Computed values

MACE-MPA-0 (machine-learned potential) predicts that Co$_{4}$GaAlSn$_{2}$ in #47 has a ΔH$_{f}$ of -0.12 eV atom⁻¹.
HSE06 hybrid DFT gives PbSnSSe in #166 a ΔH$_{f}$ of -0.47 eV atom⁻¹.